Computed values

BEEF-vdW on rev-vdW-DF2 geometries predicts that an ordered monolayer of the phosphonic acid C6H7O3P (R-PO(OH)2 → RPO3* + H2, R = phenyl) on pristine Ni(111) (3.85 molecules per nm², 2 per cell) (remark: not checked against measurements) has a reaction energy per molecule relative to the uncoated surface and gas-phase molecules (negative = favorable) of -0.70 eV and a work function Φ of the uncoated substrate of 5.27 eV. r2SCAN+rVV10 on rev-vdW-DF2 geometries gives an ordered monolayer of the alcohol C8H18O (R-OH → RO* + H*, R = octyl, H* on a surface anion) on bare monoclinic ZrO2(-111) (4.51 molecules per nm², 2 per cell) (remark: not checked against measurements; protons moved, so the layer isn't quite the equation's product) a reaction energy per molecule relative to the uncoated surface and gas-phase molecules (negative = favorable) of -1.97 eV. rev-vdW-DF2 predicts that an ordered monolayer of the alcohol C4H10O (R-OH → RO* + ½ H2, R = butyl) on pristine Rh(111) (4.6 molecules per nm², 2 per cell) (remark: not checked against measurements) has a reaction energy per molecule relative to the uncoated surface and gas-phase molecules (negative = favorable) of -0.53 eV, an area-normalized reaction energy with respect to the uncoated substrate and the vapor (negative values favorable) of -2.5 eV/nm² and a work function Φ of the uncoated substrate of 5.46 eV. rev-vdW-DF2 gives an ordered monolayer of the carboxylic acid C9H18O2 (R-COOH → RCOO* + H*, R = octyl, H* on a surface anion) on clean AlN(10-10) surface (3.24 molecules per nm², 1 per cell) (remark: not checked against measurements) a reaction energy per molecule relative to the uncoated surface and gas-phase molecules (negative = favorable) of -5.11 eV and an area-normalized reaction energy with respect to the uncoated substrate and the vapor (negative values favorable) of -16.6 eV/nm².